Computed values

freestanding anatase (I41/amd) TiO₂ (001) slab with 6 cation layers, 2×2 surface supercell (57 Å²), each surface carrying 2 additional O as peroxo species
functional: r2SCAN+rVV10
remark: not checked against measurements
mean bond length of peroxide O bound to 2 cations (at the surface): 2.09 Å
mean Bader charge of peroxide O bound to 2 cations (at the surface): -0.65 e

free-standing HfO₂ slab (parent phase: monoclinic P21/c, orientation: (1̄11), cation layers: 5), each face with 1 extra O in peroxide form per 44 Å² surface cell
functional: r2SCAN+rVV10
remark: not checked against measurements
mean bond length of peroxide O bound to 2 cations (at the surface): 2.23 Å
mean Bader charge of peroxide O bound to 2 cations (at the surface): -0.62 e
mean bond length of peroxide O bound to 3 cations (at the surface): 2.23 Å
mean Bader charge of peroxide O bound to 3 cations (at the surface): -0.79 e

a free-standing (100) film of 6 cation layers cut from antipolar orthorhombic (Pbca) ZrO2, indexed on a 10.1 × 5.3 × 5.1 Å cell, with 1 × (O added as a peroxide) on each face per 27 Å² cell
functional: r2SCAN+rVV10
remark: not checked against measurements
mean bond length of peroxide O bound to 2 cations (at the surface): 2.23 Å
mean Bader charge of peroxide O bound to 2 cations (at the surface): -0.69 e